First-principles data

Crystal  Space group  Functional  Remark  Alloy formation enthalpy from the I4/m parent compounds Sc4Co and Sc4Ir [meV atom⁻¹]
triclinic Sc8CoIr  No. 2  LDA  doubtful: it includes the strain energy of another functional's geometry  0.454